DFT results

With HSE06-D3(BJ)//r2SCAN+rVV10, we obtain for the reaction N-Zr(NEtMe)3* + NH3 + NH3 → N-Zr(NH2)(NEtMe)2* + HNEtMe + NH3 (co-reactant's ligand exchange; following N-H* + Zr(NEtMe)4 → N-Zr(NEtMe)3* + HNEtMe; the grafted Zr is bonded to one NH and one NH2 of the surface) on β-Si3N4(0001) with NH2 at 6.0 × 10¹⁴ cm⁻² and NH at 6.0 × 10¹⁴ cm⁻² (in-plane supercell area of 1.50 nm²) a calculated band gap of the thin slab before the reaction step (surface states included) of 3.86 eV, an ε_HOMO of the starting slab relative to the vacuum level of -4.83 eV, an energy of the slab's lowest unoccupied state relative to the vacuum level before reaction of -0.97 eV, a calculated electronic gap of the thin slab model with its surface states in the TS structure of 4.05 eV, a calculated thin-slab band gap including surface states after the reaction and removal of any gaseous product of 4.09 eV and a slab HOMO energy vs. vacuum after reaction (any gas-phase product removed) of -4.87 eV.